the 180° domain wall on (010) in polar orthorhombic (Pca21) HfO2, with the tetragonal pattern kept and the polar layers in register, strained across the polar axis by 0% along a and -1.5% along b / HSE06 on r2SCAN+rVV10 geometries (remark: not checked against measurements) / wall energy: 404.6 mJ/m² / wall-migration barrier for the entire wall advancing one step, each O staying in its own cation tetrahedron: 76.9 mJ/m²